At the LAK on r2SCAN geometries level, a Zn atom (bonded to 4 O at 1.93 to 2.03 Å) in non-crystalline In-Zn oxide of metal composition In:Zn = 1:3 (defect-free, quenched sample 6) (remark: such values missed their lab check; a learned potential made the glass) shows a quadrupole coupling C_Q of ⁶⁷Zn of 25.5 MHz.